Simulation summary

| compound | system | theory | remark | result |
|---|---|---|---|---|
| SiO₂ on polar GaN surfaces | Si atom (bonded to 3 O at 1.58 to 1.60 Å and 1 F at 1.68 Å; bonded to the added F; 2.0 Å into the amorphous SiO2 from the interface at the Ga face (0001) of GaN) at an O vacancy with added F (charge 0; spin moment 1 μB; 1.0 Å into the amorphous SiO2 from the interface at the Ga face (0001) of GaN) in a stack | HSE06 ΔSCF | atoms' shifts narrowly missed their lab check; one small model of the interface; the mean of any spin-split line; the frozen core made Si's shifts 12% too large in test molecules | E_B(Si 2p, with defect) − E_B(Si 2p, same atom without defect) 0.94 eV |
| SiO₂/strained-Si₀.₇₅Ge₀.₂₅(001) (in-plane lattice constant of Si) | Si atom (bonded to 4 Si at 2.37 to 2.61 Å; 2.1 Å from the defect's centre; 6.6 Å into the Si0.75Ge0.25 from the interface) at a Ge vacancy (charge -2; 7.7 Å into the Si0.75Ge0.25 from the interface) in a stack | PBEsol ΔSCF on HSE06 geometries | atoms' shifts narrowly missed their lab check; one small model of the interface; the alloy is an ordered stand-in; the frozen core made Si's shifts 12% too large in test molecules | E_B(Si 2p, with defect) − E_B(Si 2p, same atom without defect) -0.79 eV; Si 2p binding-energy shift excluding final-state screening, vs. the same atom with no defect -0.65 eV; final-state relaxation contribution to the Si 2p BE shift vs. the same atom with no defect -0.14 eV |
| SiO₂/Si(001) stack compressed biaxially by 1.5% | Si atom (bonded to 1 H at 1.47 Å, 1 O at 1.65 Å and 2 Si at 2.28 to 2.31 Å; bonded to the added O; 1.2 Å into the Si from the interface) at interstitial O (charge 0; 0.1 Å into the Si from the interface) in a stack | HSE06 ΔSCF | atoms' shifts narrowly missed their lab check; one small model of the interface; the frozen core made Si's shifts 12% too large in test molecules | E_B(Si 2p, with defect) − E_B(Si 2p, same atom without defect) 0.90 eV |